Compound	Space group	Theory	Result
Ti6RhS12	C2/m	r2SCAN meta-GGA	interband ε2 (0.5 eV) 31; interband ε2 (0.75 eV) 18; interband ε2 (1 eV) 12; interband ε2 (1.25 eV) 12; interband ε2 (1.5 eV) 13; interband ε2 (2 eV) 11
Fe3CrSb2P6O24	R3	r2SCAN+U	nearest neighbours (P–O) 1.51 Å; nearest neighbours (Fe–O) 1.88 Å; nearest neighbours (Cr–O) 1.98 Å; nearest neighbours (Sb–O) 2.07 Å